Simulation summary

[DD-r2SCANH with spin-orbit coupling] K3InP2 [Ibam]: calculated electronic band gap = 2.1 eV
[HSE06] Pb2ZrTiO6 [I4mm]: heat of formation = -2.4 eV atom⁻¹